Simulation summary

* C9H5N (P-1), biaxially strained by +1.5% in the (001) plane: HSE06+BSE binding energy E_bind of the lowest momentum-direct exciton 1.821 eV, lowest optically allowed excitonic transition energy 2.545 eV
* TaNO2F6 (C2/m): HSE06+BSE binding energy E_bind of the lowest momentum-direct exciton 3.212 eV, lowest optically allowed excitonic transition energy 4.163 eV, BSE refractive index at 589 nm 1.609
* NaGdO2 (R-3m): HSE06+BSE (remark: doubtful) binding energy E_bind of the lowest momentum-direct exciton 0.779 eV, lowest optically allowed excitonic transition energy 4.860 eV, BSE refractive index at 589 nm 1.926
* ordered Hf0.5Zr0.5O2 (Cmmm), +1.5% shear deformation between [100] and [001]: HSE06+BSE binding energy E_bind of the lowest momentum-direct exciton 0.448 eV, BSE refractive index at 589 nm 2.213
* α-cristobalite GeO2 (P41212), +0.8% biaxial strain in the (100) plane: HSE06+BSE binding energy E_bind of the lowest momentum-direct exciton 1.014 eV, BSE refractive index at 589 nm 1.738; vs expt.: unstrained GeO2 (quartz, P3121): refractive index = 1.735
* ScHI2 (R3m), +1.5% shear deformation between [1-100] and [0001]: HSE06+BSE binding energy E_bind of the lowest momentum-direct exciton 0.423 eV, lowest optically allowed excitonic transition energy 2.869 eV, BSE refractive index at 589 nm 2.925
* nitrogen (Immm), at p = 1.5 GPa: HSE06+BSE binding energy E_bind of the lowest momentum-direct exciton 5.619 eV, lowest optically allowed excitonic transition energy 7.527 eV, BSE refractive index at 589 nm 1.471; vs expt.: N2 (solid) at ambient pressure: refractive index = 1.22 (at 488 nm, 60 K)
* Rb3ClBr2 (P-3m1), with the lattice vectors of Cs3ClBr2: G0W0+BSE binding energy E_bind of the lowest momentum-direct exciton 1.159 eV, lowest optically allowed excitonic transition energy 6.035 eV, BSE refractive index at 589 nm 1.547
* LaPtSbO6 (P312), -1.6% biaxial strain in the (10-10) plane: HSE06+BSE (remark: doubtful) binding energy E_bind of the lowest momentum-direct exciton 1.776 eV
* MgGaF5 (C2/c), biaxially strained by -3.6% in the (100) plane: G0W0+BSE binding energy E_bind of the lowest momentum-direct exciton 1.944 eV, lowest optically allowed excitonic transition energy 9.230 eV, BSE refractive index at 589 nm 1.413
* magnesium metagermanate (P21/m), uniaxial [010] strain of +3%: HSE06+BSE binding energy E_bind of the lowest momentum-direct exciton 0.712 eV, lowest optically allowed excitonic transition energy 4.341 eV, BSE refractive index at 589 nm 1.821; vs expt.: unstrained MgGeO3 (phase not stated): refractive index = 1.759 (at 589 nm, greatest principal value)
* K2NaYCl6 (R-3), biaxially strained by +3% in the (0001) plane: HSE06+BSE binding energy E_bind of the lowest momentum-direct exciton 1.869 eV, lowest optically allowed excitonic transition energy 4.860 eV, optical absorption threshold at 10 per micron 4.869 eV, power reflection coefficient at 589 nm 7.453 %, real refractive index (589 nm) 1.751
* YLuTa2O8 (I-4): HSE06+BSE (remark: doubtful) binding energy E_bind of the lowest momentum-direct exciton 1.127 eV, lowest optically allowed excitonic transition energy 5.390 eV, BSE refractive index at 589 nm 2.094
* CS2 (P42/mnm): HSE06+BSE binding energy E_bind of the lowest momentum-direct exciton 2.866 eV, lowest optically allowed excitonic transition energy 3.226 eV
* tetragonal CaTiO3 (I4/mcm), +2.25% shear strain between [100] and [001]: HSE06+BSE binding energy E_bind of the lowest momentum-direct exciton 0.490 eV, BSE refractive index at 589 nm 2.475; vs expt.: unstrained CaTiO3 (perovskite, Pnma): refractive index = 2.34 (mean index)
* KCO2H (Cmcm): HSE06+BSE binding energy E_bind of the lowest momentum-direct exciton 3.718 eV, lowest optically allowed excitonic transition energy 5.241 eV